Calculated properties

| crystal | case | functional | remark | Bader charge on Al at the site of attack [e] | Bader charge q(N) of the leaving atom [e] | AIM charge on the attacking hydrogen atom from the reactant molecule [e] | net Bader charge on the transferring H [e] |
|---|---|---|---|---|---|---|---|
| a-Al3O3N | reaction Al-N + H2 → Al-H + H-N of one molecule with one Al-N bond, at one 1.93 Å bond picked for a low product, with the attacked Al bonded to 2 O and 2 N, and the leaving N to 4 Al at angles of 100°, 107° and 107° to the bond, with the molecule beside it, before it reacts | r2SCAN+rVV10 | a learned potential made the glass; other bonds change too | 2.44 | -2.36 | 0.12 | -0.20 |